Within r2SCAN+rVV10, triclinic C22H26Cd2N8O18 (No. 2) is found to have a distance between the nearest oxygen and hydrogen atoms of 0.97 Å, a distance between the nearest carbon and hydrogen atoms of 1.08 Å, a distance between the nearest oxygen and nitrogen atoms of 1.22 Å, a distance between the nearest carbon and oxygen atoms of 1.25 Å, a distance between the nearest carbon and nitrogen atoms of 1.31 Å and a first-neighbor distance r(C–C) of 1.39 Å. Within r²SCAN, orthorhombic TaNbMo (No. 42) is found to have a distance between the nearest tantalum and molybdenum atoms of 2.71 Å and a distance between the nearest niobium and molybdenum atoms of 2.72 Å. Within r2SCAN+U, rhombohedral Sr3LuFeO6 (No. 167) is found to have a distance between the nearest iron and oxygen atoms of 2.06 Å, a distance between the nearest lutetium and oxygen atoms of 2.23 Å and a distance between the nearest strontium and oxygen atoms of 2.51 Å. orthorhombic La2Sn3Bi3 (No. 47) was studied in r2SCAN+rVV10, where its distance between the nearest tin and bismuth atoms equals 3.38 Å and its distance between the nearest lanthanum and tin atoms equals 3.39 Å. Ba4AgGa3 (Pmm2) was studied in r²SCAN, where its distance between the nearest silver and gallium atoms equals 2.59 Å, its first-neighbor distance r(Ga–Ga) equals 2.60 Å and its distance between the nearest barium and gallium atoms equals 3.45 Å. cubic RhZn6 (No. 225) was studied in r²SCAN, where its distance between the nearest rhodium and zinc atoms equals 2.64 Å. Within r2SCAN+rVV10, orthorhombic SnBi (No. 69) is found to have a first-neighbor distance r(Sn–Sn) of 3.01 Å and a distance between the nearest tin and bismuth atoms of 3.12 Å. tetragonal Zr5In4Al (No. 123) was studied in r²SCAN, where its distance between the nearest zirconium and aluminum atoms equals 2.97 Å, its first-neighbor distance r(In–In) equals 3.12 Å and its first-neighbor distance r(Zr–Zr) equals 3.12 Å. Within r²SCAN, CsAc2(IO6)(O2) (P2/m) is found to have a first-neighbor distance r(O–O) of 1.50 Å, a distance between the nearest iodine and oxygen atoms of 1.87 Å, a distance between the nearest actinium and oxygen atoms of 2.49 Å and a distance between the nearest cesium and oxygen atoms of 3.14 Å. Within r²SCAN, Ca3BCNBr2 (Pnma) is found to have a distance between the nearest boron and nitrogen atoms of 1.36 Å, a distance between the nearest boron and carbon atoms of 1.45 Å, a distance between the nearest calcium and nitrogen atoms of 2.38 Å, a distance between the nearest calcium and carbon atoms of 2.56 Å and a distance between the nearest calcium and bromine atoms of 2.91 Å. Na2LiI2Br (Cmc21) was studied in r2SCAN+rVV10, where its distance between the nearest lithium and bromine atoms equals 2.54 Å, its distance between the nearest sodium and bromine atoms equals 2.87 Å and its distance between the nearest lithium and iodine atoms equals 2.91 Å. tetragonal ZnIn2Sn (No. 123) was studied in r²SCAN, where its distance between the nearest zinc and indium atoms equals 3.00 Å and its first-neighbor distance r(Sn–Sn) equals 3.29 Å. hexagonal AmTa4O11 (No. 182) was studied in r²SCAN, where its distance between the nearest tantalum and oxygen atoms equals 1.97 Å and its distance between the nearest americium and oxygen atoms equals 2.50 Å. monoclinic SrVF4 (No. 15) was studied in r2SCAN+U, where its distance between the nearest vanadium and fluorine atoms equals 2.04 Å and its distance between the nearest strontium and fluorine atoms equals 2.40 Å. Nb2PdGa (P4/mmm) was studied in r²SCAN, where its first-neighbor distance r(Nb–Nb) equals 2.72 Å and its distance between the nearest palladium and gallium atoms equals 2.72 Å. hexagonal Y10Sn3As3 (No. 189) was studied in r²SCAN, where its distance between the nearest yttrium and arsenic atoms equals 2.94 Å, its distance between the nearest yttrium and tin atoms equals 3.00 Å and its first-neighbor distance r(Y–Y) equals 3.09 Å. Within r2SCAN+rVV10, tetragonal BaSn2Te4 (No. 97) is found to have a distance between the nearest tin and tellurium atoms of 2.92 Å and a distance between the nearest barium and tellurium atoms of 3.59 Å. Within r²SCAN, Ti2As (Pnma) is found to have a distance between the nearest titanium and arsenic atoms of 2.53 Å. Within r2SCAN+rVV10, triclinic C11H6ClO3P (No. 2) is found to have a distance between the nearest carbon and hydrogen atoms of 1.08 Å, a distance between the nearest carbon and oxygen atoms of 1.20 Å, a first-neighbor distance r(C–C) of 1.37 Å, a distance between the nearest phosphorus and oxygen atoms of 1.61 Å and a distance between the nearest phosphorus and chlorine atoms of 2.12 Å. Within r2SCAN+rVV10, K6Tl3Cl14 (P3) is found to have a distance between the nearest thallium and chlorine atoms of 2.45 Å and a distance between the nearest potassium and chlorine atoms of 2.97 Å. Within r²SCAN, orthorhombic K3Zn(NO3)Cl4 (No. 62) is found to have a distance between the nearest nitrogen and oxygen atoms of 1.25 Å, a distance between the nearest zinc and chlorine atoms of 2.26 Å and a distance between the nearest potassium and oxygen atoms of 2.71 Å. orthorhombic Sr3Ni6As2P4 (No. 71) was studied in r²SCAN, where its distance between the nearest nickel and phosphorus atoms equals 2.20 Å, its distance between the nearest nickel and arsenic atoms equals 2.33 Å and its distance between the nearest strontium and phosphorus atoms equals 3.23 Å. PrNdO2Cl2 (P4mm) was studied in r²SCAN, where its distance between the nearest neodymium and oxygen atoms equals 2.35 Å, its distance between the nearest praseodymium and oxygen atoms equals 2.37 Å, its distance between the nearest neodymium and chlorine atoms equals 3.10 Å and its distance between the nearest praseodymium and chlorine atoms equals 3.10 Å. Within r2SCAN+U, tetragonal vanadium(III) fluoride (No. 88) is found to have a distance between the nearest vanadium and fluorine atoms of 1.91 Å.